Computed values

Mg₂Ni₂Ga in Immm, No. 71 by r2SCAN -> interband ε2 (0.5 eV) 50, interband ε2 (0.75 eV) 18, interband ε2 (1 eV) 12, interband ε2 (1.25 eV) 13, interband ε2 (1.5 eV) 12, interband ε2 (2 eV) 16
CeMgPt in P6̄2m, No. 189 by r2SCAN -> interband ε2 (0.5 eV) 83, interband ε2 (0.75 eV) 43, interband ε2 (1 eV) 36, interband ε2 (1.25 eV) 27, interband ε2 (1.5 eV) 20, interband ε2 (2 eV) 16
Mg8Ni2Pt in C2/m by r2SCAN -> interband ε2 (3 eV) 8.3, interband ε2 (5 eV) 3.1
Hf₃V₄P₄ in Immm, No. 71 by r2SCAN -> interband ε2 (3 eV) 15, interband ε2 (5 eV) 12
BaIn in Cmmm, No. 65 by r2SCAN -> interband ε2 (0.5 eV) 32, interband ε2 (0.75 eV) 24, interband ε2 (1 eV) 22, interband ε2 (1.25 eV) 21, interband ε2 (1.5 eV) 20, interband ε2 (2 eV) 15
MgRh3Si7 in R-3c by r2SCAN -> interband ε2 (0.5 eV) 31, interband ε2 (0.75 eV) 9.0, interband ε2 (1 eV) 11, interband ε2 (1.25 eV) 16, interband ε2 (1.5 eV) 23, interband ε2 (2 eV) 19
CoInSb in F-43m by r2SCAN -> interband ε2 (3 eV) 15, interband ε2 (5 eV) 9.6
Y₂Pt₃AgGa₄ in P4̄m2, No. 115 by r2SCAN -> interband ε2 (0.5 eV) 92, interband ε2 (0.75 eV) 61, interband ε2 (1 eV) 40, interband ε2 (1.25 eV) 29, interband ε2 (1.5 eV) 20, interband ε2 (2 eV) 11
LaYInSn in Amm2 by r2SCAN -> interband ε2 (3 eV) 12, interband ε2 (5 eV) 11
Mg2Ir12P7 in P-6 by r2SCAN -> interband ε2 (3 eV) 18, interband ε2 (5 eV) 11
Ni₃Au₂Al₂ in R3̄m, No. 166 by r2SCAN -> interband ε2 (3 eV) 11, interband ε2 (5 eV) 6.6
Ba₂IrZnN in P4/mmm, No. 123 by r2SCAN+rVV10 -> interband ε2 (0.5 eV) 35, interband ε2 (0.75 eV) 24, interband ε2 (1 eV) 24, interband ε2 (1.25 eV) 21, interband ε2 (1.5 eV) 17, interband ε2 (2 eV) 9.0
DyNi₄As₂ in P4₂/mnm, No. 136 by r2SCAN -> interband ε2 (0.5 eV) 95, interband ε2 (0.75 eV) 55, interband ε2 (1 eV) 27, interband ε2 (1.25 eV) 24, interband ε2 (1.5 eV) 19, interband ε2 (2 eV) 14
BaNi₄As₂ in Cmmm, No. 65 by r2SCAN -> interband ε2 (0.5 eV) 45, interband ε2 (0.75 eV) 39, interband ε2 (1 eV) 34, interband ε2 (1.25 eV) 25, interband ε2 (1.5 eV) 23, interband ε2 (2 eV) 16
V₆PdGa in Pm3̄, No. 200 by r2SCAN -> interband ε2 (3 eV) 18, interband ε2 (5 eV) 9.8
Ho₂NiAs₂ in P6₃/mmc, No. 194 by r2SCAN -> interband ε2 (3 eV) 10, interband ε2 (5 eV) 9.4
LaMnPt2 in R-3m by r2SCAN -> interband ε2 (0.5 eV) 59, interband ε2 (0.75 eV) 47, interband ε2 (1 eV) 36, interband ε2 (1.25 eV) 27, interband ε2 (1.5 eV) 21, interband ε2 (2 eV) 18
YPd₁₂Sn₃ in P4/mmm, No. 123 by r2SCAN -> interband ε2 (3 eV) 13, interband ε2 (5 eV) 7.0
PdTe₂ in Cmce, No. 64 by r2SCAN+rVV10 -> interband ε2 (3 eV) 8.1, interband ε2 (5 eV) 3.6
IrPtB in P2₁/m, No. 11 by r2SCAN -> interband ε2 (0.5 eV) 67, interband ε2 (0.75 eV) 46, interband ε2 (1 eV) 31, interband ε2 (1.25 eV) 21, interband ε2 (1.5 eV) 19, interband ε2 (2 eV) 16
Ni₃Zn in C2/m, No. 12 by r2SCAN -> interband ε2 (3 eV) 9.8, interband ε2 (5 eV) 9.4
NbWB in Cmcm by r2SCAN -> interband ε2 (0.5 eV) 53, interband ε2 (0.75 eV) 44, interband ε2 (1 eV) 36, interband ε2 (1.25 eV) 30, interband ε2 (1.5 eV) 27, interband ε2 (2 eV) 25
Sr₂Cu₅Si₃ in Ibam, No. 72 by r2SCAN -> interband ε2 (0.5 eV) 108, interband ε2 (0.75 eV) 59, interband ε2 (1 eV) 37, interband ε2 (1.25 eV) 24, interband ε2 (1.5 eV) 18, interband ε2 (2 eV) 12
Sn₃SbTe₄ in I4/mmm, No. 139 by r2SCAN+rVV10 -> interband ε2 (3 eV) 11, interband ε2 (5 eV) 1.8
hexagonal Laves phase TmOs₂ by r2SCAN -> interband ε2 (0.5 eV) 85, interband ε2 (0.75 eV) 60, interband ε2 (1 eV) 44, interband ε2 (1.25 eV) 33, interband ε2 (1.5 eV) 35, interband ε2 (2 eV) 33
VWRh6 in P4/mmm by r2SCAN -> interband ε2 (0.5 eV) 19, interband ε2 (0.75 eV) 50, interband ε2 (1 eV) 74, interband ε2 (1.25 eV) 70, interband ε2 (1.5 eV) 64, interband ε2 (2 eV) 60
SrCu4Si2 in I4/mcm by r2SCAN -> interband ε2 (3 eV) 15, interband ε2 (5 eV) 6.2
LaNi₂B in P6₂22, No. 180 by r2SCAN -> interband ε2 (0.5 eV) 47, interband ε2 (0.75 eV) 51, interband ε2 (1 eV) 38, interband ε2 (1.25 eV) 28, interband ε2 (1.5 eV) 29, interband ε2 (2 eV) 26
CaAg in Pnma, No. 62 by r2SCAN -> interband ε2 (0.5 eV) 66, interband ε2 (0.75 eV) 48, interband ε2 (1 eV) 31, interband ε2 (1.25 eV) 20, interband ε2 (1.5 eV) 13, interband ε2 (2 eV) 9.8
Sr₄Mg₃In in P4/mmm, No. 123 by r2SCAN -> interband ε2 (0.5 eV) 62, interband ε2 (0.75 eV) 23, interband ε2 (1 eV) 13, interband ε2 (1.25 eV) 13, interband ε2 (1.5 eV) 11, interband ε2 (2 eV) 13
Hf₂ZnN in Cmcm, No. 63 by r2SCAN -> interband ε2 (3 eV) 15, interband ε2 (5 eV) 6.2
Mn2CrSi in Fm-3m by r2SCAN -> interband ε2 (3 eV) 18, interband ε2 (5 eV) 12